Computed values

| Crystal | Space group | System | Theory | Remark | Result |
|---|---|---|---|---|---|
| In2CdGeN4 | I-42m | (102) surface plane | the study of adsorption in HSE06+D4 (starting from r2SCAN's structures) | at this coverage | H adsorption energy (HSE06+D4) -1.46 eV |
| ZnMg2O3 | Cmc21 | (110) surface plane | the study of adsorption in HSE06+D4 (starting from r2SCAN's structures) | at this coverage | H adsorption energy (HSE06+D4) 0.765 eV |
| Ag2C3Se3 | P-1 | (111) surface plane | the study of adsorption in HSE06+D4 (starting from r2SCAN's structures) | - | H adsorption energy (HSE06+D4) 0.14 eV; E_ads of CO (HSE06+D4) -0.35 eV; HSE06+D4 adsorption energy difference ΔE_H* − ΔE_CO* 0.49 eV |
| Nb8LaO14 | Pbam | (110) surface plane | the study of adsorption in HSE06+D4 (starting from r2SCAN's structures) | - | H adsorption energy (HSE06+D4) -1.08 eV |
| Ni3ScSi2 | C2/m | (11-3) surface plane | the study of adsorption in HSE06+D4 (starting from r2SCAN's structures) | - | H adsorption energy (HSE06+D4) -0.87 eV; E_ads of CH3 (HSE06+D4) -0.10 eV; HSE06+D4 adsorption energy difference ΔE_H* − ΔE_CH3* -0.77 eV |
| Sr5Mn5O13 | P4/m | (110) surface | the study of adsorption in HSE06+D4 (starting from r2SCAN's structures) | - | H adsorption energy (HSE06+D4) -1.17 eV |
| Sc4N3 | R-3m | (0001) surface plane | the study of adsorption in HSE06+D4 (starting from r2SCAN's structures) | - | H adsorption energy (HSE06+D4) -1.80 eV; E_ads of CO (HSE06+D4) -3.32 eV; HSE06+D4 adsorption energy difference ΔE_H* − ΔE_CO* 1.53 eV |
| Hf3NiGe3 | C2/m | (20-1) surface | the study of adsorption in HSE06+D4 (starting from r2SCAN's structures) | - | H adsorption energy (HSE06+D4) -1.05 eV; S adsorption energy (HSE06+D4) -2.82 eV; hydrogen adsorption energy minus sulfur adsorption energy using HSE06 with the D4 dispersion correction 1.77 eV |
| Ag2CdSiSe2S2 | Pc | (010) surface, slab: large | the study of adsorption in HSE06+D4 (starting from r2SCAN's structures) | at this coverage | H adsorption energy (HSE06+D4) 1.13 eV |
| MgBaO2 | Cmcm | (010) surface plane | the study of adsorption in HSE06+D4 (starting from r2SCAN's structures) | at this coverage | H adsorption energy (HSE06+D4) 0.318 eV |
| Al2Ru3B2 | Cmmm | (111) surface plane | the study of adsorption in HSE06+D4 (starting from r2SCAN's structures) | - | H adsorption energy (HSE06+D4) -0.72 eV |
| CaLaIr4Ga4 | P4/mmm | (001) surface | the study of adsorption in HSE06+D4 (starting from r2SCAN's structures) | - | H adsorption energy (HSE06+D4) -0.35 eV; S adsorption energy (HSE06+D4) -1.45 eV; hydrogen adsorption energy minus sulfur adsorption energy using HSE06 with the D4 dispersion correction 1.09 eV |
| CuBi2As | P4/mmm | (101) surface | the study of adsorption in HSE06+D4 (starting from r2SCAN's structures) | on one of two sides that nearly tie | H adsorption energy (HSE06+D4) 0.29 eV |
| NiSb2 | Pnnm | (101) surface | the study of adsorption in HSE06+D4 (starting from r2SCAN's structures) | - | H adsorption energy (HSE06+D4) 0.30 eV; Cl adsorption energy (HSE06+D4) -0.35 eV; hydrogen adsorption energy minus chlorine adsorption energy using HSE06 with the D4 dispersion correction 0.65 eV |
| Mo5SiB2 (molybdenum borosilicide) | I4/mcm | (001) surface plane | the study of adsorption in HSE06+D4 (starting from r2SCAN's structures) | - | H adsorption energy (HSE06+D4) -0.89 eV; N adsorption energy (HSE06+D4) -2.21 eV; hydrogen adsorption energy minus nitrogen adsorption energy using HSE06 with the D4 dispersion correction 1.32 eV |
| GaCa3N3 | P63/m | (0001) surface plane | the study of adsorption in HSE06+D4 (starting from r2SCAN's structures) | at this coverage | H adsorption energy (HSE06+D4) -0.31 eV |
| NbPSe | Immm | (010) surface | the study of adsorption in HSE06+D4 (starting from r2SCAN's structures) | - | H adsorption energy (HSE06+D4) -0.43 eV |
| Sc2GeS | R-3m | (10-14) surface plane | the study of adsorption in HSE06+D4 (starting from r2SCAN+rVV10's structures) | - | H adsorption energy (HSE06+D4) -0.13 eV |
| ScZr4N4 | C2/m | (31-2) surface | the study of adsorption in HSE06+D4 (starting from r2SCAN's structures) | - | H adsorption energy (HSE06+D4) -0.89 eV |
| chalcopyrite SnBeP2 | - | (110) surface plane | the study of adsorption in HSE06+D4 (starting from r2SCAN's structures) | - | H adsorption energy (HSE06+D4) -0.77 eV |
| zinc-blende AlAs | F-43m | (110) surface | the study of adsorption in HSE06+D4 (starting from r2SCAN's structures) | - | H adsorption energy (HSE06+D4) 0.69 eV |
| BiCdNi | F-43m | (111) surface plane | the study of adsorption in HSE06+D4 (starting from r2SCAN's structures) | - | H adsorption energy (HSE06+D4) -0.39 eV; E_ads of CO (HSE06+D4) -1.62 eV; HSE06+D4 adsorption energy difference ΔE_H* − ΔE_CO* 1.23 eV |
| VTiC2 | R-3m | (10-14) surface plane | the study of adsorption in HSE06+D4 (starting from r2SCAN's structures) | - | H adsorption energy (HSE06+D4) -0.27 eV; E_ads of OH (HSE06+D4) 0.10 eV; HSE06+D4 adsorption energy difference ΔE_H* − ΔE_OH* -0.37 eV |
| Ni4ScP3 | Amm2 | (001) surface plane | the study of adsorption in HSE06+D4 (starting from r2SCAN's structures) | - | H adsorption energy (HSE06+D4) -0.71 eV; E_ads of CO (HSE06+D4) -1.50 eV; HSE06+D4 adsorption energy difference ΔE_H* − ΔE_CO* 0.79 eV |
| SnAuAg6 | Pmm2 | (001) surface plane | the study of adsorption in HSE06+D4 (starting from r2SCAN+rVV10's structures) | - | H adsorption energy (HSE06+D4) 0.00 eV |
| Ta5Mo11 | Pm | (10-1) surface | the study of adsorption in HSE06+D4 (starting from r2SCAN's structures) | on one of two sides that nearly tie | H adsorption energy (HSE06+D4) -1.13 eV |
| Pd5S2 | C2/c | (100) surface plane | the study of adsorption in HSE06+D4 (starting from r2SCAN's structures) | - | H adsorption energy (HSE06+D4) -0.49 eV; S adsorption energy (HSE06+D4) -0.64 eV; hydrogen adsorption energy minus sulfur adsorption energy using HSE06 with the D4 dispersion correction 0.16 eV |
| rock-salt zirconium(IV) carbide | Fm-3m | (100) surface plane | the study of adsorption in HSE06+D4 (starting from r2SCAN's structures) | - | H adsorption energy (HSE06+D4) -0.80 eV; E_ads of OH (HSE06+D4) 0.213 eV; HSE06+D4 adsorption energy difference ΔE_H* − ΔE_OH* -1.01 eV |
| AlGeTe | R-3m | (0001) surface plane | the study of adsorption in HSE06+D4 (starting from r2SCAN+rVV10's structures) | at this coverage | H adsorption energy (HSE06+D4) 1.32 eV |
| Ga2SiS | I-42d | (110) surface | the study of adsorption in HSE06+D4 (starting from r2SCAN's structures) | - | H adsorption energy (HSE06+D4) -0.16 eV |
| AgCu7 | Pmmm | (001) surface plane | the study of adsorption in HSE06+D4 (starting from r2SCAN's structures) | - | H adsorption energy (HSE06+D4) -0.26 eV; S adsorption energy (HSE06+D4) -1.96 eV; hydrogen adsorption energy minus sulfur adsorption energy using HSE06 with the D4 dispersion correction 1.70 eV |
| ScInS3 | Cmc21 | (010) surface | the study of adsorption in HSE06+D4 (starting from r2SCAN's structures) | at this coverage | H adsorption energy (HSE06+D4) 1.46 eV |